r²SCAN+rVV10 predicts that AgMg2InTe4 (I-42m) has a K0 of 41 GPa.
perturbation theory (r²SCAN) predicts that Cu3TaTe4 (P-43m) (temperature: 300, bands: hse06, carriers: holes, doping: 19) has an ion-clamped dielectric constant passed to AMSET of 8.9.